DFT results

Q: What does GGA-PBEsol give for BaRh3Sn2 (#191)?
A: The average DOS within approximately ±0.2 eV of the Fermi level is 0.378 states/eV per atom.

Q: What does OFR2 give for Nb4Mo3Ni2 (P-3m1) (-2.25% uniaxial strain along [1-100])?
A: The computed band gap E_g is 0.00 eV.

Q: What does optB86b-vdW give for Co3Pt2Ni (#156)?
A: The net magnetic moment μ is 1.07 Bohr magnetons per atom.

Q: What does MACE-MPA-0 (machine-learned potential) give for BaSrLiRuO6 (F-43m)?
A: The bulk modulus K is 87 GPa.